Computed values

orthorhombic KScNb2O6 [Amm2, no. 38], keeping the KScTi2O6 lattice / PBEsol / computed band gap 0.00 eV